HSE06+D3(BJ) run on Cl4KOOs (#12) finished: electronic DOS in a window of about ±0.2 eV centered on the Fermi energy = 0.403 states/eV per atom, near-EF spin polarization = -70.59 %